First-principles data

Compound  System  Functional  Remark  Zn 2p binding energy relative to the average for zinc in the defect-free film [eV]
low-density a-InGaZnO4 (ρ = 5.53 g/cm³)  Zn atom (with a share of the trapped electrons; neighbours O at 1.92, 1.97 and 2.01 Å; nearest metal In at 2.70 Å; 4.62 Å from the defect) at interstitial H (charge -1; as a hydroxyl; nearest metals In at 2.5 Å, In at 2.7 Å, Ga at 2.9 Å, In at 3.0 Å and Ga at 3.0 Å)  r2SCAN ΔSCF  not checked against measurements; a learned potential made the glass; it may ionize in a larger cell; metals trap two of the electrons, and in HSE06 such forms are almost never as stable as charge +1; without the cell's charged background, about 0.2 eV higher per unit of positive charge  -0.39
amorphous indium zinc oxide with an atomic In:Zn ratio of 1:2  Zn atom (neighbours O at 1.94, 2.00 and 2.03 Å; H at 1.61 Å; nearest metal Zn at 2.71 Å; 1.61 Å from the defect) at an O vacancy holding one H (charge +1; as H on metal; the missing O was bonded to 1 In and 3 Zn; nearest metals Zn at 1.6 Å, Zn at 2.3 Å, In at 2.3 Å, Zn at 2.9 Å and Zn at 3.6 Å)  r2SCAN ΔSCF  not checked against measurements; a learned potential made the glass; includes a lasting rearrangement of the glass; without the cell's charged background, about 0.2 eV higher per unit of positive charge  0.22